TaZn5 (P-62m, hexagonal)
functional: DFT-r2SCAN
density: 9.632 g/cm³
mean distance to the nearest neighbour: 2.584 Å
lattice constant a: 5.004 Å
lattice constant c: 4.038 Å
mean distance from the Zn site to its 12 nearest neighbours: 2.751 Å

BaSr3Ca2O6 (C2/m, monoclinic)
functional: r2SCAN+D3(BJ)
calculated band gap: 3.00 eV

Sr4ZnO5 (I4/mmm)
functional: DFT-PBEsol
elastic constant C33: 176.2 GPa
elastic constant C44: 50.62 GPa
Poisson's ratio (Hill average): 0.248
longitudinal speed of sound in a polycrystal: 5.595 km/s
transverse speed of sound in a polycrystal: 3.237 km/s
elastic Debye temperature: 427.9 K

Tl3In2P3S3 (Pmm2, orthorhombic)
functional: PET-OMat-S (machine-learned potential)
energy of formation: -0.08 eV per atom